* pseudowollastonite-type YSiO2N [No. 15], (110) facet, N-terminated, with Si beneath: r2SCAN meta-GGA surface formation energy 1.55 J m⁻²
* K6MnS4 [No. 186], (11-20) facet, K-terminated, with KS beneath: r²SCAN+rVV10 surface formation energy 0.40 J m⁻²
* MnMoTeO6 [No. 18], (001) facet, terminated by 2 O, with Mo beneath: r²SCAN+U+rVV10 surface formation energy 0.28 J m⁻²
* K2NdP2S7 [No. 14], (10-3) facet, terminated by KS (out of K4S8), with a half layer of S, PS, Nd, P, a half layer of S, K3S7 (out of K4S8) and 2 S beneath: r²SCAN+rVV10 surface formation energy 0.35 J m⁻²
* barite-type barium chromate, (210) facet, O-terminated, with O and BaCrO2 beneath: r2SCAN meta-GGA surface formation energy 0.37 J m⁻²
* Bi3Te4 [No. 166], (0001) facet, Te-terminated, with Bi beneath: r²SCAN+rVV10 surface formation energy 0.17 J m⁻²
* BaYCuTe3 [No. 63], (130) facet, Cu-terminated, with Ba beneath: r²SCAN+rVV10 surface formation energy 0.49 J m⁻²
* ZnPtAsO6 [No. 163], (10-10) facet, terminated by AsO2 (out of PtAsO2), with 2 O, Pt (out of PtAsO2) and 2 O beneath: r2SCAN meta-GGA surface formation energy 1.05 J m⁻²
* Ti3Ga2Al [No. 65], (110) facet, terminated by a half layer of Al, with Ti beneath: r2SCAN meta-GGA surface formation energy 1.93 J m⁻²
* Fe3Co4Ge [No. 123], (001) facet, terminated by a half layer of FeGe, with 2 Co beneath: r2SCAN meta-GGA surface formation energy 2.48 J m⁻²
* ZrSi2 (zirconium disilicide) [No. 63], (001) facet, ZrSi2-terminated, with ZrSi2 beneath: r2SCAN meta-GGA surface formation energy 1.53 J m⁻²
* Ge2Te3 [No. 162], (10-10) facet, terminated by 2 Te, with Ge beneath: r²SCAN+rVV10 surface formation energy 0.34 J m⁻²
* Sc3SiSe2 [No. 15], (131) facet, Sc3SiSe2-terminated, with Sc3SiSe2 beneath: r2SCAN meta-GGA surface formation energy 0.67 J m⁻²
* AgBiF4 [I41/amd], (112) surface, ending in F over F and AgBi: r2SCAN meta-GGA surface formation energy 0.34 J m⁻²
* Ca3Ni7B2 [R-3m], (0001) surface, ending in half a plane of Ni over Ca: r2SCAN meta-GGA surface formation energy 1.33 J m⁻²
* Er3CuSiS7 [No. 173], (11-20) facet, Er-terminated, with ErS beneath: r2SCAN meta-GGA surface formation energy 0.92 J m⁻²
* gamma-CuMoO4 [P-1], (01-1) surface, ending in 3 O over O: r2SCAN meta-GGA surface formation energy 0.24 J m⁻²
* C2H8Cl2CuN4 [No. 15], (11-1) facet, terminated by 3 N, with H2N beneath: r²SCAN+rVV10 surface formation energy 0.22 J m⁻²
* Ni2Ga3 [P-3m1], (0001) surface, ending in Ga over Ni: r2SCAN meta-GGA surface formation energy 1.61 J m⁻²
* SrZrP2 [No. 166], (10-11) facet, terminated by a half layer of Sr, with P beneath: r2SCAN meta-GGA surface formation energy 1.02 J m⁻²
* C24H32CuN4O6 [No. 2], (011) facet, terminated by 2 H (out of C2H3), with O, H (out of 3 H), 2 H (out of 3 H), 2 H, C, N, C2H (out of C2H3) and 2 C beneath: r²SCAN+rVV10 surface formation energy 0.25 J m⁻²
* Ho2NiSn6 [No. 65], (110) facet, Sn-terminated, with Ho beneath: r2SCAN meta-GGA surface formation energy 0.95 J m⁻²
* V3Cr3Ga2 [No. 155], (10-11) facet, terminated by a half layer of V, with VCrGa beneath: r2SCAN meta-GGA surface formation energy 2.12 J m⁻²
* InCrO4F [No. 12], (001) facet, O-terminated, with Cr beneath: r2SCAN meta-GGA surface formation energy 0.52 J m⁻²
* TbZnSn [P63/mmc], (10-10) surface, ending in half a plane of Tb over ZnSn: r2SCAN meta-GGA surface formation energy 1.45 J m⁻²
* SrHf(AsO4)2 [C2/m], (001) surface, ending in half a plane of Sr over O: r2SCAN meta-GGA surface formation energy 0.68 J m⁻²
* β-tellurium trioxide, (11-20) facet, terminated by 2 O, with O beneath: r2SCAN meta-GGA surface formation energy 1.40 J m⁻²
* Au2Be [I4/mmm], (001) surface, ending in Au over Be: r2SCAN meta-GGA surface formation energy 0.80 J m⁻²
* ZrTiN2 [No. 166], (10-14) facet, ZrTiN2-terminated, with ZrTiN2 beneath: r2SCAN meta-GGA surface formation energy 1.50 J m⁻²
* YSc2Mg6 [No. 191], (11-20) facet, terminated by Mg (out of 3 Mg), with 2 Mg (out of 3 Mg) and YSc2 beneath: r2SCAN meta-GGA surface formation energy 1.11 J m⁻²
* SrMg3Si3 [No. 63], (041) facet, Sr-terminated, with Mg beneath: r2SCAN meta-GGA surface formation energy 0.72 J m⁻²
* BPS4 (boron thiophosphate) [No. 23], (001) facet, terminated by 2 S, with BP beneath: r²SCAN+rVV10 surface formation energy 0.13 J m⁻²